First-principles data

We ran r²SCAN on the (100) surface of NbMo (P4/nmm) (6.8 Å film) and found that its mean distance to the closest neighbouring atom is 2.715 Å, its extent of the slab's atomic coordinates along the surface normal is 4.602 Å and its minimum distance between any two atoms is 2.661 Å.
When the (100) surface of In4SbTe3 (I4/mmm) (6.1 Å film) is calculated with r²SCAN, the mean distance to the closest neighbouring atom is 2.988 Å, the extent of the slab's atomic coordinates along the surface normal is 3.826 Å and the minimum distance between any two atoms is 2.912 Å.
When the (110) surface of CoPt4 (I4/m) (4.3 Å film) is calculated with GGA-PBEsol, the mean distance to the closest neighbouring atom is 2.566 Å, the extent of the slab's atomic coordinates along the surface normal is 3.001 Å and the minimum distance between any two atoms is 2.540 Å.
We ran r²SCAN on the Zr₈N₂O₃(110) surface (C2/m, monoclinic) (t_film = 5.5 Å) and found that its mean distance to the closest neighbouring atom is 2.177 Å, its extent of the slab's atomic coordinates along the surface normal is 3.702 Å and its minimum distance between any two atoms is 2.147 Å.
When a (100) surface slab of calcium zinc gallium silicide CaZn₂GaSi (~8 Å thick, indexed on the ordered crystal's axes, outermost Ca replaced by La) is calculated with GGA-PBEsol, the mean distance to the closest neighbouring atom is 2.634 Å, the thickness t measured between outermost atomic centres is 6.436 Å and the nearest-neighbour separation between a substitutional atom and the host film is 3.160 Å.
When a (100)-oriented surface of zirconium titanium silicide Zr₂TiSi₂ (P4/mbm, tetragonal) (t_film = 10.2 Å) is calculated with r²SCAN, the mean distance to the closest neighbouring atom is 2.585 Å, the extent of the slab's atomic coordinates along the surface normal is 9.021 Å and the minimum distance between any two atoms is 2.402 Å.
When the (11-20) surface of Ti2Cr2CN3 (R-3m) (5.9 Å film) is calculated with GGA-PBEsol (remark: doubtful), the mean distance to the closest neighbouring atom is 1.925 Å, the extent of the slab's atomic coordinates along the surface normal is 4.430 Å and the minimum distance between any two atoms is 1.848 Å.
When the intermetallic Ir₅CuAl₄(110) surface (P4/mmm, tetragonal) (t_film = 4.2 Å) is calculated with r²SCAN, the mean distance to the closest neighbouring atom is 2.538 Å, the extent of the slab's atomic coordinates along the surface normal is 2.410 Å and the minimum distance between any two atoms is 2.500 Å.
When the intermetallic Sc₃RuCo₂Sn₃(101̄0) surface (P6̄2m, hexagonal) (t_film = 12.8 Å) is calculated with GGA-PBEsol, the mean distance to the closest neighbouring atom is 2.620 Å, the extent of the slab's atomic coordinates along the surface normal is 10.92 Å and the minimum distance between any two atoms is 2.569 Å.
When a (100) film of In2Te (about 9 Å thick, with Tl for the outermost In) is calculated with GGA-PBEsol, the mean distance to the closest neighbouring atom is 3.001 Å, the thickness t measured between outermost atomic centres is 7.989 Å and the nearest-neighbour separation between a substitutional atom and the host film is 3.069 Å.
When the intermetallic Sr₄Ca₃Au₂(010) surface (C2/m, monoclinic) (t_film = 6.2 Å) is calculated with r²SCAN, the mean distance to the closest neighbouring atom is 3.144 Å, the extent of the slab's atomic coordinates along the surface normal is 5.915 Å and the minimum distance between any two atoms is 2.972 Å.
When the intermetallic Ti₄Fe₅Ga(101) surface (P4/mmm, tetragonal) (t_film = 8.6 Å) is calculated with r²SCAN (remark: doubtful), the mean distance to the closest neighbouring atom is 2.521 Å, the extent of the slab's atomic coordinates along the surface normal is 8.475 Å and the minimum distance between any two atoms is 2.457 Å.
We ran r2SCAN+D3(BJ) on a 2D form of Mo₂ReS₄Se₂ (Cm, monoclinic) (2 ML) and found that its mean distance to the closest neighbouring atom is 2.412 Å, its thickness t measured between outermost atomic centres is 9.510 Å and its mean spacing of neighbouring layers is 6.244 Å.
When the (100) surface of CoPd5 (Cmmm) (3.8 Å film) is calculated with GGA-PBEsol, the mean distance to the closest neighbouring atom is 2.519 Å, the extent of the slab's atomic coordinates along the surface normal is 2.618 Å and the minimum distance between any two atoms is 2.478 Å.
We ran r²SCAN on a (010)-oriented surface of titanium iridium germanide TiIrGe (Pnma, orthorhombic) (t_film = 3.9 Å) and found that its mean distance to the closest neighbouring atom is 2.465 Å, its extent of the slab's atomic coordinates along the surface normal is 3.071 Å and its minimum distance between any two atoms is 2.423 Å.
We ran r2SCAN+D3(BJ) on a 2D form of niobium rhodium sulfide Nb₂RhS₆ (C2/m, monoclinic) (2 ML) and found that its mean distance to the closest neighbouring atom is 2.384 Å, its thickness t measured between outermost atomic centres is 9.551 Å and its mean spacing of neighbouring layers is 5.908 Å.
We ran r²SCAN on the intermetallic Ti₃W(001) surface (Cmcm, orthorhombic) (t_film = 8.8 Å) and found that its mean distance to the closest neighbouring atom is 2.607 Å, its extent of the slab's atomic coordinates along the surface normal is 6.641 Å and its minimum distance between any two atoms is 2.586 Å.
We ran r²SCAN on the intermetallic ScPd₆Ga₂(110) surface (C2/m, monoclinic) (t_film = 7.7 Å) and found that its mean distance to the closest neighbouring atom is 2.545 Å, its extent of the slab's atomic coordinates along the surface normal is 5.992 Å and its minimum distance between any two atoms is 2.506 Å.
When a (001)-oriented surface of magnesium vanadium oxide Mg₄VO₅ (I4/m, tetragonal) (t_film = 6.4 Å) is calculated with HSE (remark: not the ground state), the mean distance to the closest neighbouring atom is 2.086 Å, the extent of the slab's atomic coordinates along the surface normal is 4.331 Å and the minimum distance between any two atoms is 2.073 Å.
We ran GGA-PBEsol on the intermetallic CoNi₅(001) surface (P2/m, monoclinic) (t_film = 12.0 Å) and found that its mean distance to the closest neighbouring atom is 2.423 Å, its extent of the slab's atomic coordinates along the surface normal is 9.950 Å and its minimum distance between any two atoms is 2.408 Å.
When the intermetallic InCu₃Au₄Sn₄(100) surface (C2/m, monoclinic) (t_film = 13.2 Å) is calculated with r²SCAN, the mean distance to the closest neighbouring atom is 2.701 Å, the extent of the slab's atomic coordinates along the surface normal is 11.56 Å and the minimum distance between any two atoms is 2.549 Å.
We ran r²SCAN on the (001) surface of LaIr4Ge6 (I-42m) (13.4 Å film) and found that its mean distance to the closest neighbouring atom is 2.504 Å, its extent of the slab's atomic coordinates along the surface normal is 12.91 Å and its minimum distance between any two atoms is 2.356 Å.
When the intermetallic Ta₃WMo₂(101) surface (P4/mmm, tetragonal) (t_film = 12.1 Å) is calculated with r²SCAN, the mean distance to the closest neighbouring atom is 2.712 Å, the extent of the slab's atomic coordinates along the surface normal is 10.82 Å and the minimum distance between any two atoms is 2.642 Å.
We ran rev-vdW-DF2 on a sheet of α-TiCl3 (R-3) (1 layer) and found that its mean distance to the closest neighbouring atom is 2.414 Å, its thickness t measured between outermost atomic centres is 2.817 Å and its a-axis lattice constant is 5.961 Å.
We ran r²SCAN on the intermetallic Ti₂TaNi₂Al₅(101) surface (P4/mbm, tetragonal) (t_film = 7.1 Å) and found that its mean distance to the closest neighbouring atom is 2.437 Å, its extent of the slab's atomic coordinates along the surface normal is 6.455 Å and its minimum distance between any two atoms is 2.289 Å.
We ran HSE on the Cs₂PtF₄Cl₂(100) surface (I4/mmm, tetragonal) (t_film = 3.5 Å) and found that its mean distance to the closest neighbouring atom is 2.289 Å, its extent of the slab's atomic coordinates along the surface normal is 2.565 Å and its minimum distance between any two atoms is 1.958 Å.
We ran r²SCAN on the intermetallic Zr₃RhNi₂Ga₃(101̄0) surface (P6̄2m, hexagonal) (t_film = 17.9 Å) and found that its mean distance to the closest neighbouring atom is 2.580 Å, its extent of the slab's atomic coordinates along the surface normal is 16.59 Å and its minimum distance between any two atoms is 2.493 Å.
When the intermetallic Y₂ScAu(010) surface (Imm2, orthorhombic) (t_film = 7.6 Å) is calculated with r²SCAN, the mean distance to the closest neighbouring atom is 2.905 Å, the extent of the slab's atomic coordinates along the surface normal is 5.618 Å and the minimum distance between any two atoms is 2.775 Å.
We ran GGA-PBEsol on the intermetallic MnFePdNi(112̄0) surface (P3m1, trigonal) (t_film = 7.7 Å) (remark: doubtful) and found that its mean distance to the closest neighbouring atom is 2.399 Å, its extent of the slab's atomic coordinates along the surface normal is 6.922 Å and its minimum distance between any two atoms is 2.334 Å.
We ran GGA-PBEsol on the hexagonal LiIO₃(101̄0) surface (t_film = 4.7 Å) and found that its mean distance to the closest neighbouring atom is 1.835 Å, its extent of the slab's atomic coordinates along the surface normal is 3.957 Å and its minimum distance between any two atoms is 1.801 Å.
We ran r²SCAN on a (101)-oriented surface of hafnium titanium silicide HfTi₂Si₂ (P4/mbm, tetragonal) (t_film = 7.5 Å) and found that its mean distance to the closest neighbouring atom is 2.541 Å, its extent of the slab's atomic coordinates along the surface normal is 6.758 Å and its minimum distance between any two atoms is 2.380 Å.
When the (100) surface of wurtzite-derived Mg2SbN3 (Cmc21) (10.3 Å film) is calculated with HSE, the mean distance to the closest neighbouring atom is 1.985 Å, the extent of the slab's atomic coordinates along the surface normal is 8.419 Å and the minimum distance between any two atoms is 1.933 Å.